DFT results

[PET-OMat-S (machine-learned potential)] Y4Fe4B3C (space group I4mm) (remark: doubtful: it relaxed to a cell whose proportions differ from the given one's by over 8%): shear modulus (Hill average) = 49.31 GPa, Young's modulus (Hill average) = 116.5 GPa, highest zone-centre vibration of the computed cell = 561.7 cm⁻¹, energy of mixing from YFeB and YFeC in the P4/nmm structure = 0.968 meV/atom, Poisson's ratio (Hill average) = 0.181, longitudinal speed of sound in a polycrystal = 4.820 km/s
[r²SCAN] orthorhombic Zn3SeTe2 (space group Imm2): volume = 26.5 Å³ per atom